formula; symmetry; system; method; remark; result
orthorhombic (Pca2_1) Hf0.5Zr0.5O2(001) ferroelectric capacitor with Mo(110) electrodes at zero bias; -; 8 cation planes thick, ordered alloy, bcc Mo strained to fit the film, abrupt single-domain model, polarization counted from cubic fluorite, with 1/2 O removed and 1/2 N added for each outermost cation at its top interface, polarized away from the top interface; RPBE on r2SCAN+rVV10 geometries; the same calculation in HSE06 missed its lab check; "Φ_n (P pointing away from the interface) 1.34 eV; E_C − E_F at the interface that the polarisation points towards 1.26 eV; hole barrier Φ_h at the interface with negative bound polarization charge 2.82 eV; hole barrier height for polarization directed toward the interface 2.89 eV"
initially bare Al(100), after adsorbing 3.1 H per nm²; -; 1.27 nm² cell; r2SCAN+rVV10; -; number of back bonds broken in the simulation cell 0.0
bare (0001) face of ruthenium; -; "reaction HfCp(NMe2)3 → Hf(C5H5)(NMe2)2* + NMe2* (HfCp(NMe2)3 = (cyclopentadienyl)tris(dimethylamido)hafnium) at a full inhibitor layer of trimethoxy(propyl)silane (bound by Si(nPr)(OMe)3 → SiC6H15O3* + ½ H2; 1.9 per nm²), 1.57 nm² supercell, gas pressure 10 Pa"; transition-state theory on r2SCAN+rVV10; "not checked against measurements; the inhibitors move aside, over an unknown barrier; with estimated vibrations"; "log₁₀ of the Arrhenius prefactor for the surface reaction starting from the adsorbed state, in s⁻¹, at 250 °C 8.4; common logarithm of the forward reaction rate coefficient (per second, from the adsorbed state) at 250 °C -17.1"
an O vacancy near the interface of amorphous HfO2 on monolayer MoS2; -; 1.1 Å into the amorphous HfO2 from interface 1, at a site bonded to 2 Hf, Fermi level at the VBM of monolayer MoS2, against O2 molecules; HISS; "one site in one model; the defect moves or rebonds away from this site; a lower structure may be missing; not checked against measurements"; ΔE_f, charge state +2 -1.16 eV
zincblende GaAs; -; Sn on the As site, most stable geometry for each charge state; DFT (r2SCAN); -; isotropic elastic dipole in charge state -1 with the Fermi level at the VBM (positive for lattice expansion) 5.8 eV
acid dissociation C2H3O3⁻ ⇌ C2H2O3²⁻ + H⁺ in aqueous solution; -; ligand, in any protonation state: glycolate; PBE0-D3(BJ)/SMD//B3LYP-D4 with no outer waters and a literature proton hydration energy; "the same calculation in ωB97M-V/SMD missed its lab check; the method's mean absolute error on like measurements is 3.8 log units"; pK_a at 25 °C 28.3
gas-phase dissociation PHMe → PMe + H; -; -; ωB97M-V//ωB97X-D3(BJ); not checked against measurements; bond dissociation energy (BDE) at 0 K 3.23 eV
appearance of I⁺ from gaseous MoI2 under electron impact (co-products: MoI + 2 e⁻); -; -; B2GP-PLYP-D3(BJ)//ωB97X-D3(BJ); "not checked against measurements; includes a large, rough spin-orbit shift"; thermochemical onset at 0 K 12.94 eV
gas-phase dissociative ionization e⁻ + NMe2 → MeN=CH2⁺ + H + 2 e⁻; -; parent molecule: dimethylaminyl radical; B2GP-PLYP-D3(BJ)//ωB97X-D3(BJ); not checked against measurements; thermochemical onset at 0 K 10.39 eV
reduced-density amorphous InGaZnO4 (ρ = 5.53 g cm⁻³); -; "O atom (neighbours Ga at 1.83 Å (which has 4 O), Zn at 1.91 Å (3 O), Zn at 1.91 Å (4 O); 2.93 Å from the defect) at an O vacancy holding two H (charge +1; as two H on metals; the missing O was bonded to 1 Ga and 2 Zn; nearest metals Zn at 1.8 Å, Ga at 2.2 Å, Zn at 2.5 Å, Zn at 3.3 Å and Ga at 3.7 Å)"; HSE06 on r2SCAN geometries; "a learned potential made the glass; the structure isn't a minimum in HSE06; this form is never the stable one in HSE06"; "integrated s spin density within the atom's PAW sphere 0.001 electrons; on-site p spin magnetisation within the PAW radius 0.059 electrons"
one Ni dopant at a first-layer Cu lattice site of the Cu(111) slab; -; -; RPBE on rescaled rev-vdW-DF2 geometries; the same calculation in rev-vdW-DF2 missed its lab check on pure metals; "substitutional defect formation energy E_f (μ_Ni from ferromagnetic bulk Ni, μ_Cu from bulk Cu) 0.18 eV; seg. energy (ref. like site at depth 4.1 Å, negative favors this site) 0.23 eV"
the gas-phase dissociative electron attachment e⁻ + GeH2(PH3) → GeH(PH3) + H⁻; -; -; r2SCAN-D4//ωB97X-D3(BJ); not checked against measurements; thermochemical onset at 0 K 2.15 eV
non-crystalline In–Ga–Zn oxide with [In]:[Ga]:[Zn] = 4:2:3; -; "O atom (bonded to 2 In and 1 Zn; to 2 In and 2 Zn without the defect; 2.35 Å from the defect) at an O vacancy (charge 0; the missing O was bonded to 2 In and 2 Zn; nearest metals In at 2.1 Å, Zn at 2.1 Å, Zn at 2.6 Å, In at 3.2 Å and In at 3.5 Å)"; DFT (r2SCAN); "not checked against measurements; a learned potential made the glass; it may ionize in a larger cell; includes a lasting rearrangement of the glass; with the core hole its sign may differ"; "ΔE_B(O 1s, initial state) with respect to the pristine-film O average -0.23 eV; O 1s binding energy shift without final-state effects, relative to the same atom in the absence of the defect 0.35 eV"
tetragonal TiAlN2; No. 141; Na on the Al site, alloy with an ordered atomic arrangement; DFT (r2SCAN); not checked against measurements; dissolution energy of Na with elemental bulk Na and Al as reference states 1.34 eV
gas-phase reaction MoO2Cl2 + C6H5OH → MoO(OC6H5)(OH)Cl2; -; "second reactant: a molecular model of a phenolic hydroxyl; surface modeled: an oxidised carbon mask, or a resist"; PW6B95-D3(BJ)//ωB97X-D3(BJ); not checked against measurements; 298 K reaction enthalpy -25.2 kJ mol⁻¹
the aqueous equilibrium [Ru(H2O)6]²⁺ + C2H3N3 ⇌ [Ru(C2H3N3)(H2O)5]²⁺ + H2O; -; ligand, in any protonation state: 1,2,4-triazole; ωB97M-V/C-PCM//B3LYP-D4 with no outer waters; the same calculation in ωB97M-V/SMD missed its lab check; binding constant expressed as log10 K at 25 °C 9.0